Computed values

Calculations on P-site Se in Nb₂PN (P6₃/mmc, no. 194) (25% Se) with SCAN yield an average DOS within approximately ±0.4 eV of the Fermi level of 0.515 states/eV per atom. With r2SCAN meta-GGA, we obtain for W3Ge (Pm-3n) a lattice constant a of 4.963 Å. Calculations on Ca₁₀InHg₅ (Cmme, no. 67) (far pair) with PET-OMat-S (machine-learned potential) yield an energy change ΔE on forming the pair from isolated defects of 0.012 eV. Experiment gives bulk Be2Ru (phase not stated) a band gap of 0 eV (a metal, no gap). With HSE03, we obtain for Be₂Ru(101̄0) (P6₃/mmc, no. 194) (3.7 Å film) a calculated VBM–CBM gap of 0.0 eV.